First-principles data

* N_1 on Cu(110): RPBE (remark: not checked against measurements) E_b of the adatom relative to the free atom (negative = bound) -3.712 eV
* single Cu adatom on Mo(110) with Ta in a quarter of its top layer: r2SCAN+rVV10 (remark: this method missed its lab check on metal adatoms; the added element's arrangement is assumed) E_b of the adatom relative to the free atom (negative = bound) -3.849 eV
* individual Ru ad-atom on Ru(0001) whose topmost layer has one in four atoms replaced by Pt: RPBE (remark: the same calculation in r2SCAN+rVV10 missed its lab check on metal adatoms; the added element's arrangement is assumed) E_b of the adatom relative to the free atom (negative = bound) -4.755 eV
* single Mo adatom on W(110) with Ta in a quarter of its top layer: RPBE (remark: the same calculation in r2SCAN+rVV10 missed its lab check on metal adatoms; the added element's arrangement is assumed) E_b of the adatom relative to the free atom (negative = bound) -5.128 eV
* a single Ir adatom on Ir(111) with Ag in a quarter of its top layer: r2SCAN+rVV10 (remark: this method missed its lab check on metal adatoms; the added element's arrangement is assumed) E_b of the adatom relative to the free atom (negative = bound) -6.034 eV
* single Ru adatom on a coherently strained Mo bilayer on a substrate of Ta(110): DFT-PBEsol (remark: the same calculation in r2SCAN+rVV10 missed its lab check on metal adatoms; the added element's arrangement is assumed) E_b of the adatom relative to the free atom (negative = bound) -6.941 eV
* a single Al adatom on Si(111), with one Cl on each top Si atom: HSE06+D3(BJ)//r2SCAN+rVV10 (remark: the same calculation in r2SCAN+rVV10 missed its lab check on metal adatoms; the program warned about an electronic state; may depend on the cell and k-mesh) E_b of the adatom relative to the free atom (negative = bound) -1.643 eV
* Co_1 on Pd(100): DFT-PBEsol (remark: the same calculation in r2SCAN+rVV10 missed its lab check on metal adatoms) E_b of the adatom relative to the free atom (negative = bound) -4.793 eV
* N_1 on Co(0001): r2SCAN+rVV10 (remark: not checked against measurements) E_b of the adatom relative to the free atom (negative = bound) -5.027 eV